Calculated properties

Calculations on MnNb4 [No. 87] with HSE yield a bulk modulus of 192 GPa. Calculations on MgNa2P4Rb2Zn3 [No. 42] with GGA-PBEsol yield a polycrystalline shear wave velocity of 2.244 km s⁻¹ and a Debye characteristic temperature from elastic data of 261.7 K. With r²SCAN, we obtain for Au6Hg2Pt3Zn [No. 35] a density of states N(E) averaged over approximately EF ± 0.4 eV of 0.299 states/eV per atom. Calculations on Ba4SeS2Te [Pmmm] with r2SCAN+D3(BJ)-ATM yield a static dielectric constant of 15.4. With GW (G0W0 from LDA), we obtain for In2S3 [R-3c] a theoretical band-gap energy of 1.19 eV. When In2S3 (β, I41/amd) is measured, the band gap is 2.0 eV (direct). Calculations on ordered Zr0.5Ti0.5Te2 [No. 10] (uniaxial [001] strain of -3%, laterally clamped) with optB88-vdW yield an E(ε) − E(0) of 7.036 meV atom⁻¹ and a uniaxial stress σ (positive in tension) of -2.592 GPa. Calculations on ordered CdS0.75Te0.25 [No. 8] with Stillinger-Weber (force field) yield a bulk modulus of 56 GPa. With rev-vdW-DF2, we obtain for Rb2KTlI4 [P2/m] (-2.4% uniaxial strain along [100]) a volume per atom of 46.5 Å^3/atom. Calculations on GaIr2Mg [No. 123] with HSE yield a theoretical band-gap energy of 0.00 eV. With HSE06+D3, we obtain for AlCl6Sc [No. 5] a theoretical band-gap energy of 5.33 eV. With HSE, we obtain for AsGd2O2 [No. 139] a bulk modulus of 78 GPa. Calculations on lead metatantalate (PbTa2O6) [No. 12] with HSE yield a theoretical smallest direct gap of 4.801 eV, a Hill shear modulus of 49.58 GPa, an isotropic Young's modulus in the Voigt–Reuss–Hill (VRH) scheme of 128.0 GPa, an isotropic Poisson ratio (VRH) of 0.290, a longitudinal sound speed in the polycrystalline material of 4.520 km s⁻¹ and a polycrystalline shear wave velocity of 2.457 km s⁻¹. With TASK, we obtain for magnesium sulphide (MgS) [No. 160] a theoretical band-gap energy of 5.86 eV. Calculations on Hf2InZn [No. 123] with GGA-PBEsol yield a resistivity–mean free path product in the basal plane of 8.899 10⁻¹⁶ Ω m², an isotropic Poisson ratio (VRH) of 0.300, a longitudinal sound speed in the polycrystalline material of 3.949 km s⁻¹, a polycrystalline shear wave velocity of 2.110 km s⁻¹ and a Debye characteristic temperature from elastic data of 262.8 K. Calculations on Au2CrIr [No. 123] with WC (remark: doubtful: it includes the strain energy of another functional's geometry) yield a formation energy referenced to the Pm-3m phases of CrIr3 and CrAu3 of 232.8 meV atom⁻¹. Calculations on KLiTe [P-6m2] with GGA-PBEsol yield a static dielectric constant of 8.3. With r²SCAN, we obtain for Lu2CuAu [Fm-3m] a density of states N(E) averaged over approximately EF ± 0.2 eV of 0.499 states/eV per atom and a mean Fermi speed of 5.526 10⁵ m/s. With WC, we obtain for HfTi2 [No. 189] a density of states N(E) averaged over approximately EF ± 0.2 eV of 0.977 states/eV per atom. Calculations on As3CuHf2 [No. 115] with PET-OMat-S (machine-learned potential) (remark: without LO-TO splitting) yield a highest-frequency Γ mode without LO–TO splitting of 196 cm-1. With r2SCAN+D3(BJ), we obtain for Ba2Nb2O7 [No. 12] (under uniaxial strain of +3% in the [010] direction) (remark: without LO-TO splitting) a highest-frequency Γ mode without LO–TO splitting of 895 cm-1. Calculations on AlCo2Ni [No. 123] (under 3 GPa pressure) with GGA-PBEsol (remark: without LO-TO splitting) yield a highest-frequency Γ mode without LO–TO splitting of 366 cm-1. Calculations on Hf2S4SeSnTe [No. 8] (strained +2.25% in shear between [100] and [010]) with rVV10 yield a lowest ω_opt(Γ) (< 0 if imaginary) of 37.93 cm-1. Calculations on PbSe4Sr3 [No. 123] (+0.5% (001) biaxial strain) with r²SCAN yield a mean clamped-ion dielectric constant of 6.751 and a n_avg (long-wavelength limit, mean over directions) of 2.598. With mBEEF, we obtain for famatinite (Cu3S4Sb) (under uniaxial strain of +1% in the [100] direction) a theoretical band-gap energy of 0.00 eV. As measured, unstrained Cu3S4Sb (famatinite, I-42m) has a band gap of 0.74 eV (298 K). With r²SCAN, we obtain for Al3Ni2 [No. 71] (-2% (100) biaxial strain) a volume per atom of 12.7 Å^3/atom. With HSE, we obtain for CuScSi [No. 189] (remark: doubtful: it includes the strain energy of another functional's geometry) a ΔHf of -0.72 eV atom⁻¹. Calculations on IO6PtRb [No. 149] (-1.6% (11-20) biaxial strain) with r²SCAN yield an out-of-plane strain normal to (11-20) of 1.084 %. Calculations on tin(IV) selenide (SnSe2) [No. 166] (under 1.5 GPa pressure) with rVV10 yield a lowest ω_opt(Γ) (< 0 if imaginary) of 96.37 cm-1. Calculations on AlPdRhZn [No. 99] (under uniaxial strain of +3% in the [110] direction) with GGA-PBEsol (remark: without LO-TO splitting) yield a highest-frequency Γ mode without LO–TO splitting of 325 cm-1. Calculations on Al2Ge2O8Sr [No. 147] with GGA-PBEsol yield a volume per atom of 14.6 Å^3/atom. With PBE0+SOC, we obtain for Cd3S4SeZn2 [No. 160] (uniaxial [11-20] strain of -1.5%, laterally clamped) a theoretical smallest direct gap of 2.267 eV, an E(ε) − E(0) of 1.590 meV atom⁻¹ and a uniaxial stress σ (positive in tension) of -1.440 GPa. With MACE-MPA-0 (machine-learned potential), we obtain for Al2CaSe4 [No. 66] a ΔHf of -1.22 eV atom⁻¹.